Simulation summary

BaTh2N2F4 in I4/mmm, temperature: 300 / Boltzmann equation in PET-MAD, on a structure that the potential relaxed and DFT didn't / relative weight of the Wigner coherence term in κ_lat at 300 K (BTE with an ML interatomic potential) 7 % / fraction of the scattering of heat-carrying phonons arising from four-phonon (4ph) processes at 300 K in a Boltzmann transport calculation with a machine learning interatomic potential (MLIP) 7 % / phonon mean free path at which the normalized cumulative κ_L reaches 0.5 (BTE with an MLFF, T = 300 K) 8.5 nm
α-Al2O3 in R-3c / r2SCAN meta-GGA / r2SCAN-calculated ε_inf 3.05; vs measured: electronic permittivity = 3.1 (single crystal, 300 K)
VCsI3 in Pm-3m / r2SCAN+rVV10 / net spin moment 0.00 μB/atom
Sr2GeO4 in Fddd / r2SCAN meta-GGA / volume 16.0 A^3/atom
ordered Ba0.5Sr0.5S in R-3m, gap: HSE06, wavelength: 589, thickness: 500 / r2SCAN meta-GGA / calculated Kane parameter E_p for the transition across the lowest direct bandgap 1.45 eV
CaCs3F5 in Immm / r2SCAN meta-GGA (remark: without LO-TO splitting) / highest optical phonon frequency at Γ 422 cm^-1
SrTe2O6 in P3 / r2SCAN meta-GGA / decomposition energy ΔE_d (compound minus competing phases) 88 meV atom⁻¹
defect chalcopyrite Ga2CdSe4 / the Wannier-Mott model (on r2SCAN's masses and permittivity) (remark: by the Wannier-Mott model) / calculated electron–hole binding energy counted in the optical gap E_opt 0.04 eV
AlVO4 in I-4 / at 0 K, r2SCAN / max. clamped EO coefficient r_ij 2.76 pm/V / largest product of refractive index cubed and clamped Pockels coefficient 10.8 pm/V / constant-strain n³r normalised by the permittivity along the field for the most favourable direction 2.41 pm/V
ordered Ga0.8Al0.2N in Imm2 / HSE06 hybrid DFT / calculated band gap 3.40 eV; vs measured: Ga0.8Al0.2N (alloy, P63mc): optical gap = 3.88 eV (film, n-type, on sapphire, from transmission cut-off near 320 nm, nominal composition, optical transmission)
Cs2LiTlF6 in Fm-3m / GGA-PBEsol / volume 16.7 A^3/atom
RbPbCl3 in R3c / r2SCAN+rVV10 / min ω_opt(Γ) 49 cm^-1 / ω_max(Γ) with LO–TO splitting 249 cm^-1 / average polar-mode frequency ⟨ω⟩ 90 cm^-1
Be2Rh in Fd-3m / r2SCAN meta-GGA / D_calc 7.00 g/cm^3 / electronic DOS g(E_F) 0.422 per eV per atom; vs measured: Be2Rh (phase not stated): density = 6.775 g/cm³ (X-ray density)
Nb3Hf2H3 in P4/nmm / r2SCAN, from the Fermi surface / mean plasma energy ħω_p 5.07 eV
Lu4PbC2Sb in P63/mmc / r2SCAN+rVV10 / D_calc 10.74 g/cm^3 / decomposition energy ΔE_d (compound minus competing phases) 19 meV atom⁻¹ / atomisation energy per atom 5.74 eV atom⁻¹ / electronic DOS g(E_F) 0.23 per eV per atom
Be2MgCl6 in P-1 / DFT-LDA / TDDFT absorption depth at 30.4 nm 324.3 nm / TDDFT absorption depth at 58.4 nm 11.5 nm / reflectivity at 30.4 nm (TDDFT) 0.35 % / reflectivity at 58.4 nm (TDDFT) 9.4 % / 1/e absorption depth at 30.4 nm normalised to that at 58.4 nm 28.3